{"formula": "neodymium dititanate (Nd2Ti2O7)", "sg": "P2_1", "xc": "r2SCAN+U", "ΔEf [eV atom⁻¹]": -3.62}
{"formula": "AsGaHf2Ni2", "sg": "I-42d", "xc": "DFT-r2SCAN", "ΔEf [eV atom⁻¹]": -0.80}
{"formula": "AlBaLaO6Si", "sg": "F-43m", "xc": "DFT-r2SCAN", "ΔEf [eV atom⁻¹]": -3.23}
{"formula": "KO9V4", "sg": "Pc", "xc": "r2SCAN+U", "ΔEf [eV atom⁻¹]": -2.40}
{"formula": "bismuth scandate (BiScO3)", "sg": "R3c", "xc": "HSEsol", "ΔEf [eV atom⁻¹]": -2.47}
{"formula": "Cu3F12MgRb4", "sg": "Im-3", "xc": "DFT-r2SCAN", "ΔEf [eV atom⁻¹]": -2.65}
{"formula": "Al4N4OZn", "sg": "R3m", "xc": "DFT-r2SCAN", "ΔEf [eV atom⁻¹]": -1.61}
{"formula": "As3GeIn4", "sg": "I-42m", "xc": "r2SCAN+rVV10", "ΔEf [eV atom⁻¹]": -0.18}
{"formula": "Al3As3Ge2", "sg": "R3m", "xc": "DFT-r2SCAN", "ΔEf [eV atom⁻¹]": -0.43}
{"formula": "BaSnTe4Tl2", "sg": "I-42m", "xc": "r2SCAN+rVV10", "ΔEf [eV atom⁻¹]": -0.77}
{"formula": "gold(I) bromide (AuBr)", "sg": "F-43m", "xc": "r2SCAN+rVV10", "ΔEf [eV atom⁻¹]": 0.23, "experimental value": "AuBr (phase not stated): formation enthalpy = -14 kJ/mol (298 K)"}
{"formula": "Al20Nb3Ti", "sg": "P312", "xc": "DFT-r2SCAN", "ΔEf [eV atom⁻¹]": -0.23}